Calculated properties

r2SCAN on r2SCAN+rVV10 geometries predicts that a free-standing (101) film of 5 cation layers cut from tetragonal (P42/nmc) HfO2 (indexed on a 3.6 × 3.6 × 5.2 Å cell, with 1 × (O replaced by 2 F) on each face per 45 Å² cell) (remark: not checked against measurements) has an energy of the uncleaved crystal above the bulk monoclinic phase (space group P21/c) of 147.5 meV per cation. PBEsol on r2SCAN+rVV10 geometries gives a slab model of the tetragonal ZrO2 (110) surface (P42/nmc, free-standing, 8 cation layers) ((a, b, c) = (3.6, 3.6, 5.2) Å for indexing, 2:1 F-for-O exchange on both faces, 2 O replaced per face per 26 Å² cell) (remark: not checked against measurements) an energy of the uncleaved crystal above the bulk monoclinic phase (space group P21/c) of 78.7 meV per cation.